DFT results

We ran GGA-PBEsol on tetragonal Ba2SnTe4 (space group I4/mmm) (at the lattice parameters of Ba2TiTe4) and found that its density of states within about 0.2 eV of the Fermi energy is 0.670 states/eV per atom.

When trigonal Au2AlGaSSe3 (space group P3m1) (at the lattice parameters of In2AlGaSSe3) is calculated with DFT-LDA, the density of states within about 0.2 eV of the Fermi energy is 0.638 states/eV per atom.